Calculated properties

According to PBEsol, Al2InScO6 (P-3m1, No. 164) has a calculated smallest direct gap of 3.094 eV.
At the BEEF-vdW level, Er2SbSe (R-3m) shows a density of states within about 0.2 eV of the Fermi level of 2.576 states/eV per atom, a mean Fermi velocity of 0.475 10⁵ m/s, a spin polarisation near the Fermi level of -95.51 % and a largest spin moment on one atom of 2.394 μB.
At the vdW-DF-cx level, C18H10Cl2O2S2 (P-1, No. 2) (pressurized to 1 GPa) (remark: doubtful) shows a mean electron effective mass of 5.41 m_e.
At the SevenNet-l3i5 (machine-learned potential) level, RhVTe (F-43m, No. 216) shows a formation energy of -0.2 eV/atom.
According to PBEsol+SOC, CsCl-type CoSi (Pm-3m) (+0.5% uniaxial strain along [111]) has a net magnetic moment of 0.2 μB/atom.
At the PBEsol level, LaLuAl2O6 (P4/mmm) (at 3 GPa) shows a volume of 10 Å³/atom.
At the HLE17 level, MgCoIrSn (F-43m) (+1.5% biaxial strain in the (110) plane) shows a net magnetic moment of 0.3 μB/atom.
According to r2SCAN, a sheet of TiCl3 has an ionization energy of 5.7 eV.
According to SevenNet-l3i5 (machine-learned potential), Cd2NF (I41/amd) has an elastic constant C11 of 28.69 GPa, an elastic constant C12 of 186.4 GPa, an elastic constant C13 of 52.45 GPa, an elastic constant C33 of 58.12 GPa and an elastic constant C44 of 24.34 GPa.
At the LDA level, NbTaO4 (Pmn21, No. 31) (pressurized to 10 GPa) shows a density of states within about 0.4 eV of the Fermi level of 0.410 states/eV per atom.
According to r2SCAN, VTl2SCl5 (I4mm, No. 107) has a calculated smallest direct gap of 0.996 eV.
At the PBEsol level, CoVBaP2 (I-4m2, No. 119) shows a volume of 18 Å³/atom.
According to RS-DDH, MgTl2CdF6 (P4/mmm) (at 3 GPa) has a calculated smallest direct gap of 6.174 eV.
At the PBEsol level, CuCoBa2N (P4/mmm, No. 123) shows a density of states within about 0.2 eV of the Fermi level of 0.461 states/eV per atom.
According to LDA, TiSi3C4 (Amm2) (remark: doubtful: it includes the strain energy of another functional's geometry) has a formation energy of -0.1 eV/atom.
According to vdW-DF, AgLiSO4 (I-4, No. 82) has a mean electron effective mass of 0.61 m_e.
At the r2SCAN level, CoMo5 (C2/m, No. 12) shows a density of 10.01 g/cm³, a mean distance to the nearest neighbour of 2.598 Å, a lattice constant a of 9.126 Å, a lattice constant b of 2.657 Å, a lattice constant c of 8.320 Å and a β of the conventional cell of 117.6 °.
At the PBEsol level, CoTi7 (Pm-3, No. 200) shows a density of states within about 0.2 eV of the Fermi level of 1.770 states/eV per atom.
According to SOGGA, RuCaBa2Se6 (I4/m, No. 87) (+2.4% isotropic strain within the (001) plane) has a net magnetic moment of 0.1 μB/atom.
According to EV93, AlCu5Pt (R3m, No. 160) has a density of states within about 0.2 eV of the Fermi level of 0.356 states/eV per atom.
At the HSE06 level, Ag2MgGeTe4 (P1, No. 1) shows an energy relative to the I-42m order of 0.513 meV/atom.
At the LDA level, ZrMgLi2SeS3 (Pm, No. 6) shows a hole mass (harmonic mean over directions) of 0.680 m_e.
At the PBEsol level, CaBa3O4 (Cmmm, No. 65) shows a mean electron effective mass of 0.52 m_e.
At the PBEsol level, MnPt7 (I4/mmm) (+1% uniaxial strain along [110]) shows a mean transverse strain of -0.341 %.
At the HSE06 level, Mg8SSe7 (P3m1, No. 156) (-3% isotropic strain within the (0001) plane) shows a volume of 25 Å³/atom.
At the PBEsol+SOC level, Pd3CoSr2Ge4 (P-4m2, No. 115) shows a net magnetic moment of 0.1 μB/atom.
According to PET-OMat-S (machine-learned potential), Fe5In (P-3m1) has a shear modulus (Hill average) of 49.44 GPa, a Young's modulus (Hill average) of 131.1 GPa, an elastic constant C11 of 225.6 GPa, an elastic constant C12 of 94.59 GPa, an elastic constant C13 of 64.55 GPa and an elastic constant C33 of 230.2 GPa.
According to r2SCAN, Ag3TeO3F3 (R3, No. 146) has a lattice constant a of 5.959 Å, a density of 6.521 g/cm³ and a mean distance to the nearest neighbour of 2.060 Å.
At the r2SCAN level, HfSi6C7 (Imm2, No. 44) shows a formation energy of -0.3 eV/atom.
According to PBEsol, FeRbCs2F6 (I4/m, No. 87) (ISPIN = 1) (remark: doubtful) has an energy relative to the ferromagnetic start of 1344 meV per Fe atom.
According to PBEsol, CuSc3O (Cmcm, No. 63) has a formation energy of -1.4 eV/atom.
According to optB86b-vdW, FeSe4 (C2/m, No. 12) (using the RuSe4 cell parameters) (remark: doubtful: the average over energy may be far from the value at the Fermi level itself, and can even change the other way) has a density of states within about 0.2 eV of the Fermi level of 0.300 states/eV per atom.